Simulation summary

Compound; Symmetry; Functional; Remark; Excess enthalpy over a mechanical mixture of Cm InGaAl2O6 and Cm InScAl2O6 [meV per atom]
In2ScGaAl4O12; P1; PBEsol; doubtful: it relaxed to a cell whose proportions differ from the given one's by over 8%; 12.46